Calculated properties

According to PBEsol, harmonic, IrHfGe (space group Pnma) (element: Ge) has a PBEsol frequency of the lowest zone-center optical mode (imaginary given as negative) of 71 cm⁻¹, a PBEsol maximum zone-center phonon frequency without the nonanalytic term of 270 cm⁻¹, a minimum phonon wavenumber over wave vectors that double the unit cell (DFT-PBEsol, negative when imaginary) of 51 cm⁻¹, a largest imaginary phonon frequency from PBEsol (shown as negative, 0 if none) of 0 cm⁻¹, an upper edge of the PBEsol phonon spectrum of 272 cm⁻¹ and an average phonon wavenumber in GGA-PBEsol of 149 cm⁻¹. At the PBEsol, harmonic level, SrZn2Ge2 (space group I4/mmm) shows a PBEsol frequency of the lowest zone-center optical mode (imaginary given as negative) of -40 cm⁻¹, a PBEsol maximum zone-center phonon frequency without the nonanalytic term of 236 cm⁻¹, a minimum phonon wavenumber over wave vectors that double the unit cell (DFT-PBEsol, negative when imaginary) of 19 cm⁻¹, a largest imaginary phonon frequency from PBEsol (shown as negative, 0 if none) of -40 cm⁻¹ and an upper edge of the PBEsol phonon spectrum of 236 cm⁻¹. At the PBEsol, harmonic level, InBe2AgTe4 (space group I-4) shows a PBEsol frequency of the lowest zone-center optical mode (imaginary given as negative) of 47 cm⁻¹, a PBEsol maximum zone-center phonon frequency without the nonanalytic term of 466 cm⁻¹, a minimum phonon wavenumber over wave vectors that double the unit cell (DFT-PBEsol, negative when imaginary) of 38 cm⁻¹, a largest imaginary phonon frequency from PBEsol (shown as negative, 0 if none) of 0 cm⁻¹, a maximum phonon frequency (PBEsol) of 470 cm⁻¹ and an average phonon wavenumber in GGA-PBEsol of 187 cm⁻¹. At the PBEsol, harmonic level, Al5CoY (space group P4/mmm) (element: Al) shows a PBEsol frequency of the lowest zone-center optical mode (imaginary given as negative) of 160 cm⁻¹, a PBEsol maximum zone-center phonon frequency without the nonanalytic term of 388 cm⁻¹, a minimum phonon wavenumber over wave vectors that double the unit cell (DFT-PBEsol, negative when imaginary) of 59 cm⁻¹, a largest imaginary phonon frequency from PBEsol (shown as negative, 0 if none) of 0 cm⁻¹, an upper edge of the PBEsol phonon spectrum of 388 cm⁻¹ and an average phonon wavenumber in GGA-PBEsol of 238 cm⁻¹. At the PBEsol, harmonic level, CuAc2CsTeS3 (space group Cmcm) (element: Cu) shows a PBEsol frequency of the lowest zone-center optical mode (imaginary given as negative) of -57 cm⁻¹, a PBEsol maximum zone-center phonon frequency without the nonanalytic term of 329 cm⁻¹, a minimum phonon wavenumber over wave vectors that double the unit cell (DFT-PBEsol, negative when imaginary) of -57 cm⁻¹, a largest imaginary phonon frequency from PBEsol (shown as negative, 0 if none) of -57 cm⁻¹ and an upper edge of the PBEsol phonon spectrum of 335 cm⁻¹. At the PBEsol, harmonic level, chalcopyrite zinc silicon arsenide shows a PBEsol frequency of the lowest zone-center optical mode (imaginary given as negative) of 72 cm⁻¹, a PBEsol maximum zone-center phonon frequency without the nonanalytic term of 390 cm⁻¹, a minimum phonon wavenumber over wave vectors that double the unit cell (DFT-PBEsol, negative when imaginary) of 60 cm⁻¹, a largest imaginary phonon frequency from PBEsol (shown as negative, 0 if none) of 0 cm⁻¹, a maximum phonon frequency (PBEsol) of 411 cm⁻¹ and an average phonon wavenumber in GGA-PBEsol of 211 cm⁻¹. According to PBEsol, harmonic, Au2Ta (space group I4/mmm) (element: Au) has a PBEsol frequency of the lowest zone-center optical mode (imaginary given as negative) of 85 cm⁻¹, a PBEsol maximum zone-center phonon frequency without the nonanalytic term of 160 cm⁻¹, a minimum phonon wavenumber over wave vectors that double the unit cell (DFT-PBEsol, negative when imaginary) of 44 cm⁻¹, a largest imaginary phonon frequency from PBEsol (shown as negative, 0 if none) of 0 cm⁻¹, an upper edge of the PBEsol phonon spectrum of 173 cm⁻¹ and an average phonon wavenumber in GGA-PBEsol of 109 cm⁻¹. At the PBEsol, harmonic level, CuYSi (space group I4_1md) shows a PBEsol frequency of the lowest zone-center optical mode (imaginary given as negative) of 121 cm⁻¹, a PBEsol maximum zone-center phonon frequency without the nonanalytic term of 369 cm⁻¹, a minimum phonon wavenumber over wave vectors that double the unit cell (DFT-PBEsol, negative when imaginary) of 72 cm⁻¹, a largest imaginary phonon frequency from PBEsol (shown as negative, 0 if none) of 0 cm⁻¹, an upper edge of the PBEsol phonon spectrum of 371 cm⁻¹ and an average phonon wavenumber in GGA-PBEsol of 190 cm⁻¹.